compound & system & theory & remark & result \\
\hline
short-circuited W(110)/Pca2_1-HfO₂(001)/W(110) heterostructure & 8 cation planes thick, bcc W strained to fit the film, abrupt single-domain model, polarization counted from cubic fluorite, with 1/2 H added for each outermost cation at its top interface, polarized toward the top interface & r2SCAN+rVV10 & not checked against measurements & zero-field surface-normal polarization of the local structure at mid-thickness (cubic fluorite taken as P = 0) 57.2 μC/cm²; D at the film center 58.0 μC/cm²; out-of-plane strain at the film centre with respect to bulk constrained to the same in-plane lattice -0.2 %; average out-of-plane polar off-centering of cations relative to anions in the bulk 0.29 Å \\
a shorted capacitor of polar (Pca21) Hf0.5Zr0.5O2 (001) between N-ended TiN(111) electrodes & 6 cation planes thick, ordered alloy, rock-salt TiN strained to fit the film, abrupt single-domain model, polarization counted from cubic fluorite & r2SCAN+rVV10 & not checked against measurements; rough, as the film has no bulk-like middle; an electrode reconstructed & zero-field surface-normal polarization of the local structure at mid-thickness (cubic fluorite taken as P = 0) 71.0 μC/cm²; out-of-plane strain at the film centre with respect to bulk constrained to the same in-plane lattice -1.8 % \\
TaN/o-Hf₀.₅Zr₀.₅O₂/TaN stack in short circuit ((001)-oriented Pca2_1 film, Ta-terminated (111) electrodes) & ordered-alloy film of 8 cation layers, rocksalt TaN strained to the film lattice, monodomain with sharp interfaces, P relative to cubic fluorite, 1/2 N added per outermost cation at the top interface, P directed away from the top electrode & r2SCAN+rVV10 & not checked against measurements; an electrode reconstructed & zero-field surface-normal polarization of the local structure at mid-thickness (cubic fluorite taken as P = 0) 61.2 μC/cm²; D at the film center 63.3 μC/cm²; out-of-plane strain at the film centre with respect to bulk constrained to the same in-plane lattice -0.4 % \\
slab of hexagonal wurtzite Zn₀.₆₇Mg₀.₃₃O(0001) in contact on both sides with the N-terminated surface of short-circuited WN(0001) electrodes & thickness 8 cation layers, zigzag-chain ordering of the minority cation, WN in the NiAs structure strained to the film's in-plane lattice, single domain, abrupt interfaces & r2SCAN+rVV10 & not checked against measurements; an electrode reconstructed; carriers spilled into the film in r2SCAN+rVV10, so barriers and fields reflect a pinned band edge, not the interface & zero-field OOP polarization of the mid-film geometry (layered-hexagonal ref.) 80.3 μC/cm²; D at the film center 79.3 μC/cm² \\
shorted capacitor of polar (Pca21) Hf0.5Zr0.5O2 (001) on Ti-ended TiN(111) and under Ta(110) & 8 cation planes thick, ordered alloy, rock-salt TiN and bcc Ta strained to fit the film, abrupt single-domain model, polarization counted from cubic fluorite, polarized toward the top interface & r2SCAN+rVV10 & not checked against measurements & zero-field surface-normal polarization of the local structure at mid-thickness (cubic fluorite taken as P = 0) 60.6 μC/cm²; D at the film center 62.4 μC/cm²; out-of-plane strain at the film centre with respect to bulk constrained to the same in-plane lattice -0.3 %; average out-of-plane polar off-centering of cations relative to anions in the bulk 0.29 Å \\
slab of hexagonal wurtzite ZnO(0001) in contact on both sides with the N-terminated surface of short-circuited MoN(0001) electrodes & film thickness 8 cation planes, NiAs-structured MoN strained in-plane to match the film, atomically sharp interfaces, single-domain state & r2SCAN+rVV10 & not checked against measurements; an electrode reconstructed; carriers spilled into the film in r2SCAN+rVV10, so barriers and fields reflect a pinned band edge, not the interface & zero-field OOP polarization of the mid-film geometry (layered-hexagonal ref.) 82.5 μC/cm²; D at the film center 81.3 μC/cm² \\
shorted TiC/PbZr₀.₅Ti₀.₅O₃/TiC ferroelectric capacitor (tetragonal P4mm film, all layers (001)-oriented) & 16 cation planes thick, ending in (Zr,Ti)O2 below and PbO above, ordered alloy, rock-salt TiC strained to fit the film, abrupt single-domain model, polarized toward the top interface & r2SCAN+rVV10 & not checked against measurements; the electrode is strained by up to 7.7%; carriers spilled into the film in r2SCAN+rVV10, so barriers and fields reflect a pinned band edge, not the interface & thickness-direction zero-field polarization of the structure midway through the film 75.8 μC/cm²; D at the film center 73.8 μC/cm² \\